Relaxed structures from a DFT study of a Si vacancy near the interface of HfSiO4 on Si(001)

They can include metastable forms and reference structures, such as a clean host or a free molecule. Learned potentials proposed many of the starting structures, and made any amorphous part.

A periodic cell (H8Hf38O176Si245), relaxed in HSE06:
467
Lattice="10.8885 10.8885 0 -10.8885 10.8885 0 -1.2979 0.0441 32.6726" pbc="T T T"
O 1.217 3.944 0.097
O 3.621 6.831 0.094
O 1.222 14.831 0.106
O 3.624 17.716 0.103
O -1.614 12.328 0.167
O 9.274 12.327 0.163
Si 4.844 5.779 0.443
Si 4.849 16.665 0.449
Si 0.265 5.229 0.478
Si -5.242 10.252 0.457
Si 5.645 10.254 0.459
Si 0.265 16.113 0.485
Si -3.439 8.667 0.645
Si 7.449 8.669 0.645
Si -2.761 13.397 0.636
Si 8.131 13.398 0.643
Si 2.567 7.934 0.729
Si -0.516 11.244 0.716
Si 10.372 11.246 0.72
Si 2.571 18.818 0.737
Si 2.297 2.893 0.765
Si 2.303 13.779 0.77
Si -1.539 4.189 1.747
Si -1.544 15.078 1.744
Si -4.413 6.881 1.803
Si 6.473 6.883 1.8
Si -4.378 12.135 1.772
Si 6.513 12.135 1.774
Si 3.868 4.159 1.911
Si -7.022 9.533 1.864
Si 3.866 9.532 1.864
Si -1.681 9.583 1.903
Si 9.207 9.584 1.903
Si 3.873 15.047 1.915
Si 1.066 1.424 2.067
Si 1.128 6.734 2.07
Si 1.07 12.308 2.067
Si 1.128 17.622 2.074
Si -2.972 5.502 3.104
Si -2.975 16.392 3.102
Si -0.304 8.185 3.234
Si -8.39 10.894 3.244
Si 2.505 10.892 3.249
Si -5.667 13.583 3.159
Si 5.228 13.585 3.161
Si -0.303 19.077 3.234
Si -0.284 2.86 3.306
Si -5.737 8.159 3.29
Si 5.152 8.159 3.291
Si -3.009 10.93 3.293
Si 7.881 10.931 3.296
Si -0.285 13.748 3.301
Si 2.534 5.438 3.394
Si 2.537 16.328 3.394
Si -4.295 14.984 4.502
Si 6.598 14.983 4.507
Si -1.666 6.827 4.576
Si -4.361 9.542 4.626
Si 1.113 9.53 4.578
Si 6.53 9.543 4.628
Si -7.049 12.283 4.584
Si -1.637 12.327 4.61
Si 3.851 12.287 4.587
Si 9.254 12.326 4.616
Si -1.665 17.72 4.574
Si 1.112 20.423 4.579
Si 1.112 4.113 4.695
Si 3.852 6.835 4.705
Si 1.112 15.004 4.69
Si 3.852 17.725 4.706
Si -0.239 0.045 5.928
Si -5.636 5.438 5.947
Si -0.241 10.931 5.918
Si -5.637 16.326 5.948
Si -2.974 2.783 5.971
Si -0.278 5.5 5.972
Si -8.432 8.21 5.996
Si -2.993 8.18 5.97
Si 2.455 8.205 5.996
Si 7.901 8.185 5.973
Si -5.71 10.925 5.968
Si 5.193 10.931 5.975
Si -8.409 13.609 5.99
Si 2.481 13.612 5.982
Si -2.981 13.672 5.963
Si -0.276 16.396 5.968
Si -1.608 4.122 7.346
Si -4.324 6.809 7.348
Si 1.09 6.841 7.332
Si -7.066 9.572 7.348
Si -1.602 9.564 7.275
Si 3.822 9.581 7.336
Si -9.774 12.253 7.343
Si -4.339 12.293 7.306
Si 1.112 12.257 7.327
Si 6.576 12.288 7.326
Si -7.028 14.99 7.304
Si -1.612 15.019 7.33
Si 3.858 14.993 7.3
Si -4.322 17.702 7.342
Si 1.091 17.742 7.332
Si -1.595 20.453 7.29
Si 2.486 5.47 8.65
Si -2.965 10.915 8.636
Si 2.484 16.368 8.645
Si -0.235 2.749 8.699
Si -2.963 5.466 8.72
Si -5.698 8.19 8.693
Si -0.259 8.217 8.664
Si 5.192 8.206 8.673
Si -8.414 10.92 8.727
Si 2.462 10.918 8.713
Si 7.961 10.921 8.678
Si -5.68 13.648 8.677
Si -0.247 13.638 8.672
Si 5.204 13.641 8.667
Si -2.959 16.363 8.713
Si -0.25 19.113 8.684
Si 1.163 4.101 10.037
Si -7.074 6.828 10.049
Si 3.815 6.85 10.018
Si -1.601 6.864 10.035
Si -4.307 9.561 10.025
Si 6.585 9.563 10.024
Si -7.023 12.296 10.042
Si -1.638 12.279 10.01
Si 3.856 12.294 10.028
Si 1.142 15.007 10.007
Si -1.598 17.753 10.04
Si -1.567 1.372 10.083
Si -4.343 4.091 10.054
Si -9.773 9.543 10.075
Si 1.088 9.546 10.052
Si -4.336 15.003 10.055
Si -0.206 5.503 11.341
Si -3.002 2.7 11.406
Si -5.711 5.462 11.402
Si -8.422 8.182 11.444
Si -2.971 8.194 11.414
Si 2.457 8.189 11.408
Si -0.302 10.905 11.37
Si 5.221 10.932 11.375
Si -5.635 10.953 11.382
Si -3.007 13.598 11.402
Si -8.315 13.686 11.424
Si 2.518 13.667 11.376
Si -5.7 16.408 11.371
Si -0.216 16.379 11.352
Si -2.955 19.103 11.413
Si -11.055 10.923 11.479
Si -1.602 4.129 12.61
Si 1.121 12.274 12.621
Si -1.614 15.018 12.636
Si -4.342 6.806 12.75
Si -6.962 9.553 12.704
Si 3.863 9.57 12.704
Si -4.346 17.743 12.745
Si 1.101 6.828 12.793
Si -1.656 9.579 12.797
Si 6.526 12.247 12.838
Si -9.561 12.255 12.802
Si -4.412 12.337 12.847
Si -6.929 15.025 12.799
Si 3.86 15 12.814
Si 1.104 17.689 12.806
Si -1.604 20.462 12.792
Si -0.203 2.763 13.861
Si -0.227 13.644 13.911
Si -2.976 5.392 14.03
Si 2.469 10.94 13.987
Si -3.009 16.294 14.02
Si 2.567 5.518 14.115
Si -5.678 8.2 14.12
Si -0.298 8.189 14.137
Si 5.202 8.258 14.121
Si -0.321 19.028 14.139
Si -8.204 10.816 14.215
Si -3.065 10.901 14.175
Si 7.879 10.855 14.204
Si 5.183 13.63 14.234
Si 2.483 16.34 14.185
Si -5.831 13.587 14.279
Si -1.546 1.467 15.252
Si 1.082 4.12 15.265
Si -1.579 12.337 15.271
Si -1.781 6.85 15.417
Si -9.713 9.466 15.359
Si 1.174 9.569 15.371
Si 1.058 14.921 15.399
Si -1.789 17.705 15.416
Si -7.019 6.84 15.523
Si 3.895 6.887 15.531
Si 3.686 12.278 15.498
Si -4.293 14.938 15.472
Si -4.24 4.072 15.552
Si -4.408 9.529 15.646
O -7.302 11.243 15.596
Si 6.541 9.495 15.679
Si -10.748 11.254 16.392
Si -0.467 5.313 16.554
Si -0.122 11.083 16.558
Si -0.504 16.176 16.569
Si 1.451 2.309 16.673
Si -5.234 5.874 16.683
Si -6.208 10.697 16.689
Si -5.227 16.735 16.654
Si -2.491 2.962 16.783
Si -8.194 8.43 16.841
Si 2.75 8.529 16.804
Si 4.903 10.789 16.82
Si -2.561 13.866 16.75
Si -3.573 7.584 16.861
Si 2.01 13.331 16.868
Si -3.556 18.423 16.864
O -1.454 4.175 17.205
O -1.532 15.074 17.215
O 0.908 12.151 17.328
O 3.848 9.645 17.518
O -7.086 9.538 17.556
H -0.885 10.324 17.58
O 0.348 6.145 17.675
O 0.294 17.036 17.69
H -11.138 10.918 17.776
O -5.889 11.777 17.888
H -5.616 16.381 18.042
O -2.649 2.068 18.107
H -5.603 5.512 18.075
O 5.351 11.698 18.116
O -2.737 12.956 18.068
O 1.732 2.525 18.217
O 2.078 8.198 18.262
O 2.044 19.021 18.31
O 2.346 13.863 18.358
O -3.268 7.554 18.473
O -3.269 18.426 18.482
Hf 0.581 7.168 19.293
Hf 0.536 18.021 19.326
Si -6.242 11.891 19.474
O -7.855 11.526 19.645
O 3.133 11.536 19.612
Si 4.764 11.888 19.604
O -0.985 8.554 19.751
O -0.35 11.339 19.807
O -1.01 19.449 19.777
Hf -7.732 9.393 19.869
Hf 3.182 9.421 19.876
O -11.248 11.344 19.897
Hf -2.092 12.613 19.911
Hf -2.112 1.748 19.99
O -1.103 5.886 20.01
Hf 1.494 12.991 19.97
O -1.128 16.766 20.011
O -6.796 7.716 20.14
O 4.139 7.739 20.087
Hf -9.502 12.919 20.145
O -5.876 13.327 20.101
O -0.15 14.145 20.139
O -0.191 3.253 20.239
O -3.426 11.278 20.234
O 5.064 13.337 20.224
O -6.57 15.942 20.22
O 1.937 6.262 20.316
Hf -2.669 7.303 20.341
O -9.657 9.22 20.333
O 1.251 9.226 20.3
O -5.734 10.546 20.319
O 7.457 11.294 20.318
O 4.291 15.935 20.262
O -2.6 14.519 20.44
O 1.888 17.117 20.359
Hf -2.69 18.182 20.352
O -2.627 3.66 20.472
Si -0.249 9.846 20.476
O 5.167 10.538 20.477
Si -0.268 20.713 20.533
Si 3.507 6.376 20.724
Si -1.212 15.265 20.716
Si -1.239 4.411 20.753
Si 3.455 17.237 20.767
Si -6.658 14.501 20.948
O -8.206 14.076 20.999
Si 4.216 14.503 21.008
O 2.68 14.05 21.089
O -3.334 9.003 21.22
O 7.563 8.992 21.271
Si -4.324 10.374 21.356
Si 6.582 10.362 21.453
O -3.877 17.121 21.65
O -3.857 6.243 21.65
O 1.357 11.836 21.873
O 3.138 9.762 22.047
O -0.641 9.9 22.034
O -9.559 11.836 21.968
O -1.599 1.645 22.141
O -7.761 9.771 22.055
O -1.606 12.529 22.075
O -0.647 20.774 22.094
O -0.998 4.76 22.32
O -7.328 6.548 22.346
O 3.614 6.568 22.303
O -1.639 7.389 22.344
O -0.963 15.61 22.288
O -1.633 18.238 22.34
O -5.999 14.73 22.441
O -5.211 9.253 22.525
O 4.884 14.762 22.495
O 5.708 9.243 22.612
O -4.036 11.462 22.581
Si 2.63 11.183 22.707
O 6.879 11.45 22.67
Si -8.259 11.165 22.759
O -7.117 12.246 22.931
O 3.793 12.238 22.94
Si -2.92 12.538 23.083
Si -1.279 6.074 23.232
Hf -3.593 8.036 23.155
Si 7.977 12.548 23.153
Si -1.26 16.914 23.21
Hf -3.571 18.888 23.194
Hf -4.36 5.054 23.325
Hf -6.803 8.194 23.307
Hf 4.101 8.189 23.326
Hf -0.226 11.275 23.289
O -3.598 13.979 23.349
Hf -4.363 15.921 23.303
O -3.586 3.106 23.385
Hf -11.126 11.252 23.366
O -5.186 6.985 23.863
O 5.712 6.959 23.889
O -8.838 7.987 24.04
O 2.059 7.983 24.02
O -2.671 16.771 24.039
O -2.685 5.935 24.062
O -9.076 10.873 24.138
O 1.804 10.892 24.083
O 0.002 6.21 24.178
Hf -6.327 13.571 24.182
Hf 4.558 13.571 24.198
O 0.011 17.07 24.168
O -2.039 11.86 24.313
O 8.858 11.865 24.381
O -3.094 9.146 24.642
O 7.824 9.111 24.675
Si 1.309 6.82 24.881
O -0.276 10.024 24.934
Si 1.308 17.692 24.882
O -5.24 12.188 25.004
O 5.67 12.21 25.026
O -0.28 20.895 24.99
O -5.289 15.27 25.142
O -5.285 4.399 25.162
O 2.394 5.657 25.21
O -6.935 9.192 25.159
O 3.938 9.196 25.176
O 2.403 16.539 25.212
O -7.886 14.012 25.311
O 3.005 14.005 25.334
Hf 1.711 9.437 25.713
Hf -9.169 9.406 25.757
Hf -2.065 10.313 25.783
Hf 8.814 10.295 25.831
Si 2.509 4.383 26.202
O 0.934 7.686 26.193
Si 2.513 15.273 26.212
O 0.926 18.542 26.204
Si -5.003 11.982 26.565
Si 5.887 11.991 26.588
Si -6.383 9.263 26.684
Si 4.489 9.276 26.703
O 1.062 4.252 26.938
O 7.409 11.546 26.947
O -3.47 11.562 26.91
O -1.087 12.057 26.95
O 1.062 15.15 26.943
O -1.092 1.152 26.979
O -5.265 8.159 27.067
O 5.621 8.182 27.084
O -5.852 10.727 27.064
O 5.016 10.745 27.067
Hf -5.19 4.431 27.21
O -9.726 10.609 27.237
O 1.176 10.648 27.185
Hf -5.195 15.311 27.198
O -5.281 13.384 27.281
O 5.619 13.392 27.307
O -1.933 9.174 27.401
O -7.31 15.499 27.431
O 3.578 15.503 27.445
O -1.938 20.047 27.441
O -7.754 9.104 27.511
O 3.126 9.115 27.535
O -3.273 4.718 27.735
O -3.279 15.604 27.727
Si -10.711 11.647 27.843
Si 0.183 11.664 27.814
O -9.784 12.887 28.406
O 1.106 12.896 28.403
O -5.717 6.14 28.647
Si -5.112 7.649 28.622
Si 5.768 7.65 28.633
O -5.723 17.027 28.636
Hf -2.501 11.979 28.669
Hf 8.383 11.976 28.702
Hf 0.582 4.085 28.782
Hf 0.58 14.977 28.784
O -1.337 3.203 28.884
Si -2.431 8.889 28.901
O -1.339 14.093 28.872
Si -2.441 19.772 28.94
Si -2.255 4.594 28.983
O -3.529 7.686 28.994
Si -2.258 15.482 28.975
O -3.541 18.571 29.02
O -0.933 5.598 29.064
O -7.367 11.727 29.061
O 3.516 11.728 29.074
O -0.939 16.488 29.064
O -11.502 11.188 29.214
O -0.607 11.183 29.178
O -3.057 10.263 29.466
O 7.824 10.261 29.499
O -5.646 14.696 29.55
O 1.603 5.703 29.647
O 4.868 8.549 29.602
O -6.009 8.562 29.582
Si -8.595 12.573 29.575
Si 2.286 12.576 29.58
O 5.243 14.7 29.565
Hf 3.668 5.035 29.708
Hf -7.554 9.783 29.692
Hf 3.329 9.78 29.695
Hf 3.667 15.923 29.714
O 1.6 16.593 29.653
O -1.105 8.499 29.822
O -3.728 12.962 29.774
O 7.16 12.967 29.799
O -9.286 8.777 29.932
O 1.595 8.779 29.931
O -8.495 14.186 29.881
O 2.388 14.188 29.888
O -1.109 19.387 29.852
O -3.173 4.554 30.326
O -3.176 15.436 30.317
Si -4.345 3.406 30.443
Hf 0.163 7.009 30.406
Si -4.345 14.284 30.427
Hf 0.161 17.893 30.415
O -9.311 11.539 30.607
O 1.559 11.547 30.608
Hf 0.17 10.094 30.744
Hf -10.704 10.089 30.76
O 3.968 5.383 31.593
O -7.03 10.262 31.58
O 3.851 10.267 31.585
O 3.97 16.273 31.598
O -0.941 6.092 31.741
O -0.942 16.975 31.746
H -4.309 8.313 31.949
H 6.581 8.316 31.95
O -4.755 14.074 31.966
O 6.134 14.089 31.982
O 0.414 8.418 32.062
O -11.905 10.786 32.09
O -1.03 10.788 32.075
O 0.421 19.299 32.067
H -9.201 13.124 32.335
H 1.697 13.126 32.339

A periodic cell (H8Hf38O176Si245, charge -1, net moment 1 μB), relaxed in HSE06:
467
Lattice="10.8885 10.8885 0 -10.8885 10.8885 0 -1.2979 0.0441 32.6726" pbc="T T T"
O 1.211 3.935 0.108
O 3.616 6.828 0.109
O 1.217 14.816 0.121
O 3.618 17.702 0.121
O -1.615 12.314 0.18
O 9.27 12.311 0.173
Si 4.839 5.773 0.444
Si -5.25 10.238 0.445
Si 4.844 16.65 0.449
Si 0.261 5.223 0.484
Si 5.635 10.245 0.466
Si 0.265 16.105 0.484
Si -2.76 13.388 0.641
Si 2.557 7.93 0.731
Si -3.444 8.653 0.65
Si 7.441 8.658 0.652
Si -0.519 11.228 0.726
Si 10.372 11.23 0.722
Si 8.129 13.385 0.65
Si 2.563 18.81 0.735
Si 2.292 2.883 0.772
Si 2.3 13.766 0.784
Si -1.541 4.176 1.758
Si -4.418 6.865 1.809
Si 6.468 6.868 1.807
Si -4.383 12.122 1.769
Si 6.509 12.122 1.785
Si -1.544 15.065 1.754
Si 3.866 4.148 1.914
Si -7.025 9.521 1.864
Si 3.859 9.52 1.877
Si -1.687 9.569 1.915
Si 9.203 9.57 1.91
Si 3.87 15.032 1.928
Si 1.063 1.409 2.072
Si 1.125 6.726 2.078
Si 1.065 12.292 2.08
Si 1.122 17.613 2.077
Si -2.977 5.487 3.116
Si -2.979 16.377 3.112
Si -0.309 8.171 3.249
Si -8.392 10.879 3.249
Si -5.671 13.568 3.163
Si 5.221 13.566 3.181
Si -0.31 19.061 3.245
Si -0.285 2.844 3.315
Si -5.743 8.146 3.295
Si 5.147 8.142 3.299
Si -3.018 10.918 3.301
Si 2.497 10.877 3.268
Si 7.879 10.914 3.306
Si -0.289 13.732 3.314
Si 2.532 5.425 3.399
Si 2.529 16.316 3.403
Si -4.3 14.966 4.512
Si 6.594 14.967 4.524
Si -1.669 6.811 4.593
Si -4.367 9.528 4.636
Si 1.107 9.514 4.6
Si 6.529 9.521 4.638
Si -7.052 12.268 4.592
Si -1.644 12.31 4.624
Si 3.843 12.265 4.614
Si 9.253 12.308 4.626
Si -1.671 17.702 4.588
Si 1.109 20.408 4.588
Si 1.113 4.096 4.703
Si 3.851 6.816 4.716
Si 1.106 14.989 4.705
Si 3.847 17.713 4.716
Si -0.241 0.026 5.941
Si -0.251 10.915 5.94
Si -2.975 2.762 5.982
Si -5.642 5.425 5.963
Si -0.277 5.479 5.985
Si -2.999 8.166 5.985
Si 2.455 8.182 6.013
Si 7.895 8.163 5.992
Si -5.717 10.909 5.981
Si 5.19 10.896 5.993
Si -8.411 13.591 6.002
Si 2.472 13.599 6.008
Si -2.988 13.655 5.979
Si -5.641 16.304 5.964
Si -0.285 16.378 5.986
Si 2.451 19.085 6.009
Si 1.094 6.815 7.349
Si -1.611 9.546 7.302
Si -4.345 12.275 7.324
Si 6.572 12.263 7.332
Si -7.031 14.968 7.324
Si 3.854 14.983 7.323
Si 1.084 17.726 7.345
Si -1.598 20.433 7.304
Si -1.605 4.099 7.359
Si -4.329 6.795 7.365
Si 3.828 9.539 7.366
Si -7.071 9.559 7.365
Si -9.774 12.234 7.359
Si 1.1 12.24 7.355
Si -1.623 15 7.353
Si -4.325 17.674 7.365
Si -0.236 2.725 8.72
Si -2.961 5.444 8.727
Si 2.484 5.441 8.678
Si -5.705 8.177 8.712
Si -0.257 8.191 8.677
Si 5.191 8.153 8.722
Si -2.98 10.899 8.665
Si 2.468 10.895 8.723
Si 7.953 10.898 8.688
Si -5.686 13.625 8.702
Si -0.262 13.625 8.707
Si 5.206 13.618 8.674
Si -2.967 16.338 8.748
Si 2.478 16.364 8.667
Si -0.253 19.095 8.702
Si -8.419 10.902 8.751
Si -1.593 6.831 10.046
Si 6.584 9.539 10.044
Si -1.653 12.257 10.05
Si 3.856 12.276 10.037
Si 1.137 15 10.029
Si -1.579 1.348 10.093
Si -4.337 4.064 10.058
Si 1.161 4.076 10.068
Si -7.084 6.829 10.076
Si 3.817 6.779 10.084
Si -9.78 9.525 10.1
Si -4.322 9.546 10.058
Si 1.106 9.514 10.055
Si -7.026 12.277 10.074
Si -4.346 14.968 10.096
Si -1.601 17.736 10.063
Si -2.996 2.683 11.423
Si -5.711 5.437 11.386
Si -0.212 5.469 11.375
Si -2.963 8.167 11.412
Si 2.458 8.155 11.436
Si -5.676 10.916 11.434
Si -0.275 10.883 11.365
Si 5.219 10.913 11.385
Si 2.524 13.659 11.385
Si -0.212 16.379 11.381
Si -2.957 19.082 11.439
Si -8.42 8.194 11.489
Si -11.082 10.897 11.491
Si -8.341 13.634 11.465
Si -3.022 13.579 11.463
Si -5.709 16.315 11.474
Si 1.131 12.26 12.624
Si -1.59 4.086 12.658
Si -4.346 6.78 12.722
Si 3.862 9.55 12.717
Si -1.605 15.008 12.664
Si 1.112 6.787 12.82
Si -1.607 9.535 12.768
Si -7.017 9.582 12.813
Si -9.604 12.215 12.825
Si 6.522 12.231 12.842
Si 3.861 14.998 12.817
Si -4.354 17.727 12.774
Si 1.106 17.695 12.84
Si -1.606 20.438 12.829
Si -4.386 12.233 12.908
Si -7.004 14.942 12.929
Si -0.185 2.731 13.938
Si -0.204 13.636 13.922
Si -2.993 5.375 14.021
Si 2.471 10.927 13.997
Si -2.97 16.325 14.04
Si -5.662 8.175 14.096
Si -0.286 8.158 14.146
Si 5.194 8.245 14.147
Si 2.506 5.469 14.217
Si -2.992 10.818 14.18
Si 7.88 10.86 14.214
Si 5.181 13.621 14.228
Si 2.513 16.358 14.199
Si -0.257 19.078 14.198
Si -8.185 10.959 14.35
Si -5.688 13.57 14.429
Si -1.548 1.439 15.301
Si -1.562 12.314 15.259
Si 1.067 4.05 15.399
Si -1.782 6.819 15.398
Si 1.176 9.552 15.376
Si 1.083 14.93 15.395
Si -4.253 4.062 15.547
Si -6.997 6.875 15.53
Si -9.674 9.545 15.474
Si 3.688 12.275 15.497
Si -1.748 17.728 15.452
Si 3.886 6.874 15.557
Si -4.293 9.388 15.563
Si -4.215 15.007 15.552
Si 6.54 9.502 15.682
Si -6.96 12.387 16.156
Si -0.488 5.307 16.569
Si -10.989 11.086 16.614
Si -0.112 11.073 16.561
Si -0.479 16.163 16.588
Si -5.247 5.85 16.681
Si -2.523 13.844 16.748
Si -5.221 16.775 16.706
Si -2.515 2.968 16.788
Si -3.56 7.519 16.844
Si 2.751 8.53 16.823
Si 4.902 10.793 16.826
Si -8.102 8.49 16.886
Si 2.016 13.334 16.865
Si -3.537 18.453 16.879
Si -8.925 13.42 16.964
O -1.508 4.2 17.224
O -1.479 15.026 17.209
O 0.916 12.15 17.31
O -10.016 12.212 17.365
O 3.851 9.648 17.517
H -0.876 10.326 17.589
O -6.114 12.122 17.621
H -0.898 21.249 17.632
O 0.308 6.194 17.664
O -7.141 9.556 17.675
O 0.274 16.978 17.746
O -2.713 2.088 18.112
H -5.609 5.482 18.072
O 5.339 11.71 18.117
O -2.732 12.942 18.053
H -5.593 16.405 18.093
O 2.074 8.214 18.276
O 2.071 18.834 18.258
O 2.178 3.147 18.438
O -3.252 7.537 18.448
O 2.338 13.869 18.355
O -3.271 18.47 18.494
Si -6.33 12.006 19.249
Hf 0.561 7.189 19.294
Hf 0.555 18.053 19.328
O -7.912 11.603 19.539
Hf -7.682 9.424 19.647
O 3.122 11.556 19.612
Si 4.752 11.912 19.605
O -0.994 8.593 19.738
O -0.403 0.506 19.842
O -0.323 11.373 19.803
O -1.006 19.465 19.784
Hf 3.174 9.444 19.906
Hf -2.067 12.65 19.898
Hf -2.126 1.78 19.985
O -1.116 5.922 19.998
Hf -9.456 13.031 20.022
Hf 1.485 13.012 19.977
O -5.93 13.377 20.02
O -1.151 16.792 20.021
O 4.116 7.758 20.116
O -9.639 9.302 20.149
O -5.732 10.661 20.101
O -0.156 14.174 20.142
O -0.226 3.28 20.19
O -6.837 7.754 20.21
O -3.382 11.307 20.176
O 5.041 13.37 20.21
O -6.61 15.97 20.223
O 1.901 6.295 20.344
Hf -2.681 7.338 20.318
O 1.243 9.248 20.312
O 7.429 11.329 20.322
O 4.237 15.975 20.253
O -2.604 14.542 20.428
Hf -2.67 18.222 20.361
O -2.651 3.702 20.472
Si -0.254 9.876 20.469
O 5.149 10.559 20.481
O 1.83 17.145 20.455
Si -0.238 20.77 20.457
Si -1.253 4.44 20.731
Si 3.472 6.392 20.744
Si -1.222 15.297 20.718
Si 3.41 17.272 20.804
Si -6.692 14.513 20.927
Si 4.194 14.542 20.994
O -3.372 9.051 21.138
O -8.229 14.091 21.108
O 2.665 14.068 21.093
Si -4.363 10.446 21.238
O 7.563 9.026 21.286
Si 6.571 10.385 21.45
O -3.89 6.304 21.631
O -3.876 17.154 21.653
O -9.587 11.91 21.915
O 1.352 11.865 21.885
O -7.792 9.829 22.025
O -0.658 9.932 22.025
O -0.591 20.808 22.032
O -1.653 1.691 22.14
O 3.126 9.792 22.063
O -1.601 12.556 22.065
O -0.998 4.803 22.295
O 3.589 6.581 22.325
O -1.682 7.431 22.334
O -0.983 15.632 22.294
O -7.33 6.544 22.389
O -5.249 9.339 22.42
O -5.979 14.742 22.41
O -1.635 18.271 22.359
O -4.066 11.527 22.489
O 4.871 14.809 22.471
O 5.689 9.25 22.605
Si -8.3 11.219 22.696
Si 2.627 11.218 22.722
O 6.848 11.456 22.679
O -7.135 12.27 22.929
O 3.799 12.265 22.946
Si -2.939 12.563 23.046
Hf -3.648 8.132 23.082
Si -1.312 6.107 23.211
Hf -6.873 8.283 23.209
Si 7.926 12.576 23.159
Si -1.27 16.938 23.218
Hf -3.583 18.907 23.197
Hf -4.415 5.153 23.305
Hf 4.095 8.202 23.333
Hf -11.142 11.302 23.303
Hf -0.24 11.306 23.279
O -3.579 14.015 23.332
Hf -4.364 15.938 23.28
O -3.712 3.098 23.41
O -5.202 7.077 23.815
O 5.699 6.978 23.891
O -2.707 5.918 24.039
O -8.881 8.02 23.996
O 2.041 8.01 24.022
O -2.683 16.797 24.044
O -9.113 10.925 24.088
O 1.794 10.928 24.094
Hf -6.35 13.596 24.141
O -0.036 6.259 24.168
Hf 4.64 13.587 24.167
O 0.002 17.073 24.179
O -2.077 11.863 24.284
O 8.83 11.897 24.374
O -3.131 9.184 24.612
O 7.802 9.133 24.683
Si 1.278 6.847 24.874
O -0.291 10.047 24.923
Si 1.301 17.721 24.865
O -5.221 12.244 24.971
O 5.667 12.181 25.038
O -0.297 20.933 24.95
O -6.968 9.208 25.119
O -5.293 15.296 25.13
O -5.286 4.468 25.166
O 2.358 5.681 25.21
O 3.919 9.219 25.188
O 2.403 16.58 25.216
O -7.891 14.043 25.302
O 3.07 14.049 25.296
Hf -9.201 9.454 25.692
Hf 1.694 9.458 25.7
Hf -2.087 10.327 25.756
Hf 8.809 10.33 25.806
Si 2.498 4.406 26.195
O 0.911 7.712 26.19
Si 2.537 15.291 26.183
O 0.921 18.587 26.178
Si -5.01 12.01 26.53
Si -6.405 9.282 26.642
Si 5.875 11.998 26.601
Si 4.476 9.29 26.713
O 1.058 4.262 26.947
O -3.485 11.573 26.895
O -1.097 12.067 26.939
O 1.082 15.134 26.912
O -1.101 1.18 26.982
O -5.284 8.183 27.044
O -5.873 10.754 27
O 7.4 11.56 26.963
O 5.605 8.189 27.084
O 5.007 10.753 27.099
Hf -5.19 4.453 27.19
O -9.73 10.638 27.203
O 1.167 10.653 27.19
Hf -5.201 15.327 27.164
O -5.283 13.401 27.274
O 5.607 13.413 27.295
O -1.941 9.191 27.383
O -7.315 15.523 27.424
O 3.578 15.516 27.442
O -1.938 20.086 27.432
O -7.757 9.132 27.501
O 3.12 9.122 27.555
O -3.273 4.722 27.741
O -3.287 15.616 27.714
Si -10.715 11.661 27.83
Si 0.168 11.669 27.808
O -9.787 12.896 28.407
O 1.092 12.899 28.401
O -5.718 6.151 28.632
Si -5.122 7.664 28.594
Si 5.765 7.658 28.631
O -5.72 17.033 28.641
Hf -2.516 11.982 28.652
Hf 8.384 11.98 28.702
Hf 0.581 14.985 28.749
Hf 0.58 4.09 28.786
O -1.342 14.103 28.849
O -1.339 3.209 28.899
Si -2.438 8.897 28.88
Si -2.44 19.787 28.926
Si -2.261 4.597 28.99
O -3.538 7.696 28.963
Si -2.264 15.489 28.958
O -0.943 16.496 29.049
O -3.54 18.585 29.004
O -0.941 5.605 29.072
O -7.369 11.733 29.058
O 3.5 11.732 29.09
O -11.495 11.185 29.203
O -0.623 11.189 29.173
O -3.067 10.267 29.453
O 7.83 10.268 29.512
O -6.011 8.568 29.572
O 4.869 8.554 29.61
Si -8.598 12.578 29.573
Si 2.267 12.582 29.583
O -5.655 14.694 29.567
O 5.234 14.705 29.582
O 1.594 16.599 29.634
Hf 3.672 5.039 29.701
O 1.596 5.709 29.655
Hf -7.559 9.781 29.66
Hf 3.324 9.779 29.69
Hf 3.665 15.927 29.698
O -1.116 8.501 29.809
O -3.726 12.966 29.775
O 7.156 12.971 29.8
O -1.111 19.387 29.84
O -9.292 8.779 29.92
O 1.584 8.786 29.935
O -8.498 14.191 29.881
O 2.375 14.197 29.878
O -3.179 4.557 30.334
O -3.177 15.441 30.306
Si -4.349 3.406 30.448
Hf 0.15 7.009 30.402
Si -4.343 14.288 30.427
Hf 0.153 17.889 30.4
O -9.317 11.545 30.605
O 1.533 11.561 30.615
Hf -10.705 10.088 30.748
Hf 0.157 10.097 30.735
O 3.962 5.386 31.594
O -7.038 10.251 31.57
O 3.836 10.263 31.595
O 3.955 16.27 31.594
O -0.943 6.088 31.749
O -0.935 16.96 31.743
H -4.303 8.293 31.96
H 6.575 8.303 31.959
O -4.739 14.076 31.971
O 6.137 14.081 31.99
O 0.408 8.415 32.063
O -11.905 10.773 32.091
O -1.037 10.771 32.084
O 0.423 19.29 32.06
H -9.209 13.114 32.34
H 1.695 13.113 32.354
